[r2SCAN+rVV10] Ag2HgSiTe4 (#121): Bader volume averaged over Ag sites = 24.9 Å³, Bader volume averaged over Hg sites = 29.9 Å³, Bader volume averaged over Si sites = 16.9 Å³, Bader volume averaged over Te sites = 37.9 Å³
[DFT-r2SCAN] LaAu2Al (#166): Bader volume averaged over La sites = 22.3 Å³, Bader volume averaged over Au sites = 29.2 Å³, Bader volume averaged over Al sites = 10.0 Å³
[DFT-r2SCAN] CoMnCr4S8 (F-43m): Bader volume averaged over Co sites = 13.4 Å³, Bader volume averaged over Mn sites = 13.6 Å³, Bader volume averaged over Cr sites = 9.7 Å³, Bader volume averaged over S sites = 23.2 Å³
[DFT-r2SCAN] Y3Au3Sb4 (#220): Bader volume averaged over Y sites = 16.2 Å³, Bader volume averaged over Au sites = 25.6 Å³, Bader volume averaged over Sb sites = 29.5 Å³
[r2SCAN+U] SnV2(PO4)3 (C2): Bader volume averaged over Sn sites = 23.9 Å³, Bader volume averaged over V sites = 7.4 Å³, Bader volume averaged over P sites = 2.8 Å³, Bader volume averaged over O sites = 15.5 Å³
[DFT-r2SCAN] AcAsO3 (P21/m): Bader volume averaged over Ac sites = 21.1 Å³, Bader volume averaged over As sites = 13.4 Å³, Bader volume averaged over O sites = 14.0 Å³
[DFT-r2SCAN] Sr2FeGa3 (P63/mmc): Bader volume averaged over Sr sites = 19.9 Å³, Bader volume averaged over Fe sites = 18.5 Å³, Bader volume averaged over Ga sites = 25.7 Å³
[DFT-r2SCAN] SrIrIn6 (#123): Bader volume averaged over Sr sites = 22.0 Å³, Bader volume averaged over Ir sites = 25.7 Å³, Bader volume averaged over In sites = 26.2 Å³
[DFT-r2SCAN] HfRuSi2 (#71): Bader volume averaged over Hf sites = 13.3 Å³, Bader volume averaged over Ru sites = 17.0 Å³, Bader volume averaged over Si sites = 14.9 Å³
[DFT-r2SCAN] FrBi(SO4)2 (#148): Bader volume averaged over Fr sites = 41.2 Å³, Bader volume averaged over Bi sites = 17.8 Å³, Bader volume averaged over S sites = 3.6 Å³, Bader volume averaged over O sites = 17.2 Å³
[r2SCAN+rVV10] Ag2MnAlTe4 (#82): Bader volume averaged over Ag sites = 24.7 Å³, Bader volume averaged over Mn sites = 16.7 Å³, Bader volume averaged over Al sites = 8.6 Å³, Bader volume averaged over Te sites = 42.0 Å³
[DFT-r2SCAN] CrNiPdPt (#119): Bader volume averaged over Cr sites = 9.8 Å³, Bader volume averaged over Ni sites = 11.2 Å³, Bader volume averaged over Pd sites = 15.3 Å³, Bader volume averaged over Pt sites = 18.2 Å³